DFT results

crystal  space group  functional  result
Nb<sub>2</sub>B<sub>2</sub>C  R-3m, no. 166  r2SCAN  superconducting gap variation over the Fermi surface (r2SCAN) 28 %; clean-limit coherence length (r2SCAN) 14 nm; λ<sub>L</sub> (clean limit, r2SCAN) 54 nm; r2SCAN-calculated λ × mean-squared phonon energy 1906 meV²; logarithmic average phonon frequency ω<sub>log</sub> in r2SCAN 29.7 meV; B<sub>c</sub>(0 K) 324 mT
Ta<sub>2</sub>V<sub>3</sub>Ge  R-3m, no. 166  r2SCAN  superconducting gap variation over the Fermi surface (r2SCAN) 49 %; clean-limit coherence length (r2SCAN) 46 nm; λ<sub>L</sub> (clean limit, r2SCAN) 81 nm; r2SCAN-calculated λ × mean-squared phonon energy 314 meV²; logarithmic average phonon frequency ω<sub>log</sub> in r2SCAN 18.4 meV
Zr<sub>7</sub>TaN<sub>8</sub>  P6<sub>3</sub>/mmc, no. 194  r2SCAN  superconducting gap variation over the Fermi surface (r2SCAN) 47 %; clean-limit coherence length (r2SCAN) 84 nm; λ<sub>L</sub> (clean limit, r2SCAN) 71 nm; r2SCAN-calculated λ × mean-squared phonon energy 1079 meV²; logarithmic average phonon frequency ω<sub>log</sub> in r2SCAN 33.5 meV
Nb<sub>4</sub>C<sub>3</sub>O<sub>2</sub>  Cm, no. 8  r2SCAN  superconducting gap variation over the Fermi surface (r2SCAN) 57 %; clean-limit coherence length (r2SCAN) 70 nm; λ<sub>L</sub> (clean limit, r2SCAN) 62 nm; r2SCAN-calculated λ × mean-squared phonon energy 1071 meV²; logarithmic average phonon frequency ω<sub>log</sub> in r2SCAN 29.2 meV
Mo<sub>3</sub>C<sub>2</sub>  Pmn2<sub>1</sub>, no. 31  r2SCAN  superconducting gap variation over the Fermi surface (r2SCAN) 35 %; clean-limit coherence length (r2SCAN) 45 nm; λ<sub>L</sub> (clean limit, r2SCAN) 63 nm; r2SCAN-calculated λ × mean-squared phonon energy 948 meV²; logarithmic average phonon frequency ω<sub>log</sub> in r2SCAN 26.5 meV
Ti<sub>4</sub>SiN<sub>3</sub>  P-3m1, no. 164  r2SCAN  superconducting gap variation over the Fermi surface (r2SCAN) 49 %; clean-limit coherence length (r2SCAN) 86 nm; λ<sub>L</sub> (clean limit, r2SCAN) 63 nm; r2SCAN-calculated λ × mean-squared phonon energy 901 meV²; logarithmic average phonon frequency ω<sub>log</sub> 29.8 meV